Calculations on H2 adsorbed on β-Si3N4(0001) with 6.0 OH and 6.0 NH per nm², carrying the product of O-H* + Ru(acac)2(CO)2 → O-Ru(acac)(CO)2* + Hacac (1.50 nm² cell) with transition-state theory on HSE06-D3(BJ)//r²SCAN+rVV10 (remark: not checked against measurements; the precursor's own reaction is doubtful; the slab has a lower form) yield an Arrhenius activation energy for molecular desorption (250 °C) of 0.38 eV, a log10 k_des (k_des in s⁻¹) for desorption of the intact molecule at 150 °C of 10.9, a log10 k_des (k_des in s⁻¹) for desorption of the intact molecule at 250 °C of 11.8, a log10 k_des (k_des in s⁻¹) for desorption of the intact molecule at 350 °C of 12.4 and a log10 k_des (k_des in s⁻¹) for desorption of the intact molecule at 450 °C of 12.8. Calculations on the reaction MoOCl4 → MoOCl3* + Cl* on amorphous HfO2 surface with an OH density of 6.7 nm⁻² (1.19 nm² cell, gas at 10 Pa) with transition-state theory on ωB97M-V//r²SCAN+rVV10 (remark: r2SCAN+rVV10 missed its lab check on sticking probabilities; a lower path may exist; a proton moves first, over the path's highest saddle; one patch of a glass that a learned potential made; other bonds change too) yield a log10 of the rate constant of the reverse reaction in s⁻¹ at 250 °C of 5.0. Calculations on the reaction C2H5S* + H2 → C2H6S + H* at a full inhibitor layer of diethyl sulfide (bound by Et2S → C2H5S* + C2H5*; 2.5 per nm²) on bare (0001) face of ruthenium (1.57 nm² cell, gas at 10 Pa) with transition-state theory on r²SCAN+rVV10 (remark: this method missed its lab check on layers' densities and losses; a bond of the adsorbed molecule is much longer than in the gas; the reference surface relaxed to a lower form) yield an Arrhenius parameter E_a for the rate constant from the adsorbed state at 250 °C of 1.39 eV, a log₁₀ of the Arrhenius prefactor for the surface reaction starting from the adsorbed state, in s⁻¹, at 250 °C of 12.4 and a log10 of the first-order rate constant for reaction of the adsorbed species, in s⁻¹, at 250 °C of -0.9. With rev-vdW-DF2//r²SCAN+rVV10, we obtain for the reaction Mo(CO)6 → Mo(CO)5* + CO* at a full inhibitor layer of pivalic acid (bound by tBuCOOH → C5H9O2* + ½ H2; 3.9 per nm²) on bare TiN(100) surface (1.78 nm² cell) (remark: not checked against measurements; from a constrained structure, not a true saddle; its electronic state is in doubt; the reference layer relaxed to a lower form) an activation barrier from the adsorbed state of 6.21 eV. With ωB97M-V//r²SCAN+rVV10, we obtain for HfCl4 adsorbed on a full inhibitor layer of aniline (bound by aniline → C6H6N* + H*; 2.7 per nm²), less one molecule per cell, on bare a-Al2O3 (1.11 nm² cell) (remark: not checked against measurements; one patch of a glass that a learned potential made) an energy of molecular adsorption, with negative values meaning bound of -2.04 eV. With r²SCAN+rVV10, we obtain for H2 adsorbed on amorphous Ta2O5 with an OH density of 4.7 nm⁻² and an adsorbed O-Ru(dmpd)* left by O-H* + Ru(dmpd)2 with loss of Hdmpd (1.27 nm² cell) (remark: one patch of a glass that a learned potential made; the precursor's own reaction is doubtful; the reference surface relaxed to a lower form; the slab has a lower form) a change in the cell's dipole moment on adsorption (positive if its positive end points outward) of 0.03 e Å, a ZPE correction to E_ads of 0.17 eV and an entropy change upon adsorption within the harmonic approximation, T = 250 °C, p = 1 bar of -127 J/(mol K). Calculations on MoO2Cl2 adsorbed on a full inhibitor layer of ethanol (bound by EtOH + OH* → C2H5O* + H2O; 3.4 per nm²) on native oxide of molybdenum, modeled as amorphous MoO3 with 4.1 OH per nm² (1.46 nm² cell) with transition-state theory on ωB97M-V//r²SCAN+rVV10 (remark: not checked against measurements; one patch of a glass that a learned potential made; with estimated vibrations) yield an Arrhenius activation energy for molecular desorption (400 °C) of 0.71 eV, a log10 k_des (k_des in s⁻¹) for desorption of the intact molecule at 250 °C of 11.2 and a log10 k_des (k_des in s⁻¹) for desorption of the intact molecule at 400 °C of 12.8. With transition-state theory on r²SCAN+rVV10, we obtain for isopropoxodimethylaluminium adsorbed on a full inhibitor layer of bis(dimethylamino)dimethylsilane (bound by SiMe2(NMe2)2 + H* → SiC4H12N* + C2H7N; 2.1 per nm²) on amorphous SiO2 with 4.1 OH per nm² (1.45 nm² cell) (remark: not checked against measurements; one patch of a glass that a learned potential made; the slab has a lower form; with estimated vibrations) a log10 of the attempt frequency for molecular desorption in s⁻¹ at 250 °C of 21.0. With HSE06-D3(BJ)//r²SCAN+rVV10, we obtain for H2 adsorbed on amorphous InGaZnO4 with 6.9 OH per nm² plus the O-MoOCl3* groups left by O-H* + MoOCl4 → O-MoOCl3* + HCl (1.16 nm² cell) (remark: not checked against measurements; one patch of a glass that a learned potential made; the precursor's own reaction is doubtful; the reference surface relaxed to a lower form; the slab has a lower form) an energy of molecular adsorption, with negative values meaning bound of -0.14 eV. Calculations on the reaction C2H5O* + H2 → EtOH + H* at a full inhibitor layer of ethanol (bound by EtOH → C2H5O* + ½ H2; 5.4 per nm²) on bare (0001) face of cobalt (1.47 nm² cell) with RPBE//r²SCAN+rVV10 (remark: r2SCAN+rVV10 missed its lab check on layers' densities and losses; a bond of the adsorbed molecule is much longer than in the gas) yield an activation barrier from the adsorbed state of 0.42 eV. Calculations on the reaction Ru(tmm)(CO)3 → Ru(tmm)(CO)2* + CO (Ru(tmm)(CO)3 = tricarbonyl(trimethylenemethane)ruthenium) on Si-OH/Ge-H-terminated Si0.5Ge0.5(100), every dimer having OH on its Si and H on its Ge, on alternate sides of the row (1.22 nm² cell, gas at 10 Pa) with transition-state theory on rev-vdW-DF2//r²SCAN+rVV10 (remark: this method missed its lab check on sticking probabilities; one random arrangement of the alloy; with estimated vibrations) yield a log10 of the first-order rate constant for reaction of the adsorbed species, in s⁻¹, at 250 °C of -3.4. Calculations on the reaction Cu(dmap)2 → Cu(dmap)* + dmap* (Cu(dmap)2 = bis(1-dimethylamino-2-propoxo)copper) on bare Cu(111) (1.48 nm² cell) with RPBE//r²SCAN+rVV10 (remark: not checked against measurements) yield a ΔE, separated reactants → adsorbed products, annealed surface of 0.08 eV. Calculations on MoF6 adsorbed on a full inhibitor layer of butanethiol (bound by BuSH → C4H9S* + ½ H2; 5.9 per nm²), less one molecule per cell, on bare (110) face of molybdenum (1.54 nm² cell, gas at 10 Pa) with transition-state theory on rev-vdW-DF2//r²SCAN+rVV10 (remark: not checked against measurements; with estimated vibrations) yield a log10 of the equilibrium fractional coverage of the molecular (non-dissociated) precursor state at 400 °C, ignoring its reactions of -0.2. Calculations on the reaction Ru(dmpd)2 → Ru(dmpd)* + dmpd* (Ru(dmpd)2 = bis(2,4-dimethylpentadienyl)ruthenium) on bare Pt(111) (1.07 nm² cell, gas at 10 Pa) with transition-state theory on r²SCAN+rVV10 (remark: this method missed its lab check on sticking probabilities; a higher saddle may lie on the way; an unconfirmed saddle; its electronic state is in doubt; the adsorbed molecule has a nearly broken bond; with estimated vibrations) yield a log₁₀ of the Arrhenius prefactor for the surface reaction starting from the adsorbed state, in s⁻¹, at 250 °C of 13.8 and a log10 of the first-order rate constant for reaction of the adsorbed species, in s⁻¹, at 250 °C of -3.3. Calculations on the reaction MoO2Cl2 → MoO2Cl* + Cl* at a full inhibitor layer of aniline (bound by aniline + OH* → C6H6N* + H2O; 3.3 per nm²), less one molecule per cell, on hydroxylated hexagonal La2O3(0001), with 10.0 OH per nm² (1.20 nm² cell) with rev-vdW-DF2//r²SCAN+rVV10 (remark: not checked against measurements; the slab has a lower form; the surface has many forms, and lower ones may exist) yield a ΔE_rxn (separated reactants → adsorbed products) of -1.31 eV. With transition-state theory on rev-vdW-DF2//r²SCAN+rVV10, we obtain for the reaction MoCl5 → MoCl4* + Cl* at a full inhibitor layer of acetone (bound by acetone → C3H5O* + ½ H2; 4.7 per nm²) on bare (110) face of tungsten (1.48 nm² cell, gas at 10 Pa) (remark: not checked against measurements; an unconfirmed saddle; each molecule is taken to wait as the bound ion; the adsorbed precursor is ionized, so this holds only at about one per cell; the inhibitors move aside, over an unknown barrier; with estimated vibrations) a log10 of the first-order rate constant for reaction of the adsorbed species, in s⁻¹, at 400 °C of 6.8. Calculations on the reaction C4H10O3P* + H2O → BuPO3H2 + OH* at a full inhibitor layer of butylphosphonic acid (bound by BuPO3H2 → PC4H10O3* + ½ H2; 5.2 per nm²) on bare cubic TaN(100), distorted (1.54 nm² cell) with RPBE//r²SCAN+rVV10 (remark: r2SCAN+rVV10 missed its lab check on layers' densities and losses; other bonds change too; the ideal slab's distortion is peculiar to this cell; the reference surface relaxed to a lower form) yield a ΔE_rxn (separated reactants → adsorbed products) of 1.04 eV. With transition-state theory on optB88-vdW//r²SCAN+rVV10, we obtain for the reaction Si-H* + Ru(tmm)(CO)3 → Si-Ru(CO)3(tmm·H)* (Ru(tmm)(CO)3 = tricarbonyl(trimethylenemethane)ruthenium) on Si(110) covered by a monolayer of hydrogen (one atom bound to each uppermost Si) (1.25 nm² cell, gas at 10 Pa) (remark: r2SCAN+rVV10 missed its lab check on sticking probabilities; from a constrained structure, not a true saddle; the product can fall back, so it assumes a further step that takes 1 s; with estimated vibrations) a log10 of the net rate per site in s⁻¹ at 150 °C, ignoring competing reactions of -14.1, a log10 of the net rate per site in s⁻¹ at 250 °C, ignoring competing reactions of -13.8, a log10 of the net rate per site in s⁻¹ at 350 °C, ignoring competing reactions of -13.6 and a log10 of the net rate per site in s⁻¹ at 450 °C, ignoring competing reactions of -13.5. Calculations on the reaction Ru(cymene)(chd·H)* + H2 → RuH(cymene)* + chd·H2 on hydroxylated monoclinic ZrO2(-111), with 4.5 bridging OH per nm², carrying the product of O-H* + Ru(cymene)(chd) → O-Ru(cymene)(chd·H)* (1.33 nm² cell, gas at 10 Pa) with transition-state theory on rev-vdW-DF2//r²SCAN+rVV10 (remark: not checked against measurements; a lower path may exist) yield a log10 of the net rate per site in s⁻¹ at 150 °C, ignoring competing reactions of -10.4, a log10 of the net rate per site in s⁻¹ at 250 °C, ignoring competing reactions of -6.9, a log10 of the net rate per site in s⁻¹ at 350 °C, ignoring competing reactions of -4.6 and a log10 of the net rate per site in s⁻¹ at 450 °C, ignoring competing reactions of -2.9. Calculations on the reaction [C4H9S]* + Ru(EtCp)2 → EtCp* + [C4H9S]Ru(EtCp) (Ru(EtCp)2 = bis(ethylcyclopentadienyl)ruthenium) at a full inhibitor layer of butanethiol (bound by BuSH → C4H9S* + ½ H2; 6.5 per nm²) on bare NiAl(110) surface (0.92 nm² cell, gas at 10 Pa) with transition-state theory on r²SCAN+rVV10 (remark: not checked against measurements; a surface atom is drawn up, over an unknown barrier; an inhibitor lifts off the surface, over an unknown barrier; crowded by its periodic images; from a constrained structure, not a true saddle; with estimated vibrations) yield a log₁₀ of the Arrhenius prefactor for the surface reaction starting from the adsorbed state, in s⁻¹, at 250 °C of 14.0 and a log10 of the first-order rate constant for reaction of the adsorbed species, in s⁻¹, at 250 °C of -37.4.